First-principles data

Compound	System	Method	Remark	Result
bare Mo(110) slab	ethanethiol adsorbed, surface cell area 1.12 nm²	transition-state theory on optB88-vdW//r²SCAN+rVV10	not checked against measurements	k_B T² d ln k_des/dT for molecular desorption at 250 °C 1.60 eV; decadic logarithm of the molecular desorption rate constant in s⁻¹ at 150 °C -1.7; decadic logarithm of the molecular desorption rate constant in s⁻¹ at 250 °C 1.9; decadic logarithm of the molecular desorption rate constant in s⁻¹ at 350 °C 4.4; decadic logarithm of the molecular desorption rate constant in s⁻¹ at 450 °C 6.1
bare Si0.5Ge0.5(100), with buckled dimers (p(2×2))	PH3 adsorbed, 1.22 nm² cell	transition-state theory on optB88-vdW//r²SCAN+rVV10	not checked against measurements; one random arrangement of the alloy	k_B T² d ln k_des/dT for molecular desorption at 250 °C 0.95 eV; decadic logarithm of the molecular desorption rate constant in s⁻¹ at 150 °C 4.4; decadic logarithm of the molecular desorption rate constant in s⁻¹ at 250 °C 6.6; decadic logarithm of the molecular desorption rate constant in s⁻¹ at 350 °C 8.0; decadic logarithm of the molecular desorption rate constant in s⁻¹ at 450 °C 9.0
amorphous Si3N4 with 4.3×10¹⁴ cm⁻² NH2 and 4.3×10¹⁴ cm⁻² NH	pyrrole adsorbed, surface cell area 1.16 nm²	transition-state theory on rev-vdW-DF2//r²SCAN+rVV10	not checked against measurements; one patch of a glass that a learned potential made; the slab has a lower form	k_B T² d ln k_des/dT for molecular desorption at 250 °C 0.61 eV; decadic logarithm of the molecular desorption rate constant in s⁻¹ at 150 °C 8.8; decadic logarithm of the molecular desorption rate constant in s⁻¹ at 250 °C 10.3; decadic logarithm of the molecular desorption rate constant in s⁻¹ at 350 °C 11.2; decadic logarithm of the molecular desorption rate constant in s⁻¹ at 450 °C 11.9
amorphous HfO2 with 6.7×10¹⁴ OH/cm²	bis(cyclopentadienyl)dimethylhafnium adsorbed on a full inhibitor layer of acetylacetone (enol) (bound by Hacac + OH* → C5H7O2* + H2O; 3.3 per nm²), surface cell area 1.19 nm²	transition-state theory on r²SCAN+rVV10	not checked against measurements; one patch of a glass that a learned potential made; with estimated vibrations	k_B T² d ln k_des/dT for molecular desorption at 250 °C 0.53 eV; log10 of the frequency factor for molecular desorption in s⁻¹ at 250 °C 17.8; decadic logarithm of the molecular desorption rate constant in s⁻¹ at 150 °C 11.5; decadic logarithm of the molecular desorption rate constant in s⁻¹ at 250 °C 12.7
bare Ru(0001) slab	tricarbonyl(trimethylenemethane)ruthenium adsorbed on a full inhibitor layer of C6H6 (bound by C6H6 → C6H6*; 2.5 per nm²), less one molecule per cell,, surface cell area 1.57 nm²	transition-state theory on optB88-vdW//r²SCAN+rVV10	not checked against measurements; with estimated vibrations	k_B T² d ln k_des/dT for molecular desorption at 250 °C 3.47 eV; decadic logarithm of the molecular desorption rate constant in s⁻¹ at 150 °C -23.1; decadic logarithm of the molecular desorption rate constant in s⁻¹ at 250 °C -15.2; decadic logarithm of the molecular desorption rate constant in s⁻¹ at 350 °C -9.9
amorphous Al2O3 with 7.2×10¹⁴ OH/cm²	MoF6 adsorbed on a full inhibitor layer of bis(dimethylamino)dimethylsilane (bound by SiMe2(NMe2)2 + H* → SiC4H12N* + C2H7N; 1.8 per nm²), less one molecule per cell,, surface cell area 1.11 nm²	transition-state theory on rev-vdW-DF2//r²SCAN+rVV10	not checked against measurements; one patch of a glass that a learned potential made; the slab has a lower form; with estimated vibrations	k_B T² d ln k_des/dT for molecular desorption at 400 °C 0.80 eV; decadic logarithm of the molecular desorption rate constant in s⁻¹ at 250 °C 10.3; decadic logarithm of the molecular desorption rate constant in s⁻¹ at 400 °C 12.0; decadic logarithm of the molecular desorption rate constant in s⁻¹ at 550 °C 13.1
amorphous SiO2 with 4.1 OH per nm²	MoCl5 adsorbed on a full inhibitor layer of methanesulfonic acid (bound by MeSO3H + OH* → CH3SO3* + H2O; 3.4 per nm²), 1.45 nm² cell	transition-state theory on optB88-vdW//r²SCAN+rVV10	not checked against measurements; one patch of a glass that a learned potential made; the slab has a lower form; with estimated vibrations	k_B T² d ln k_des/dT for molecular desorption at 400 °C 0.76 eV; decadic logarithm of the molecular desorption rate constant in s⁻¹ at 250 °C 10.2; decadic logarithm of the molecular desorption rate constant in s⁻¹ at 400 °C 11.9; decadic logarithm of the molecular desorption rate constant in s⁻¹ at 550 °C 12.9
bare W(110)	Mo(CO)6 adsorbed on a full inhibitor layer of butyl(dimethylamino)dimethylsilane (bound by SiMe2(nBu)(NMe2) → SiC8H20N* + ½ H2; 2.0 per nm²), less one molecule per cell,, 1.48 nm² cell	transition-state theory on optB88-vdW//r²SCAN+rVV10	not checked against measurements; its electronic state is in doubt; with estimated vibrations	k_B T² d ln k_des/dT for molecular desorption at 250 °C 0.64 eV; decadic logarithm of the molecular desorption rate constant in s⁻¹ at 150 °C 8.8; decadic logarithm of the molecular desorption rate constant in s⁻¹ at 250 °C 10.3; decadic logarithm of the molecular desorption rate constant in s⁻¹ at 350 °C 11.3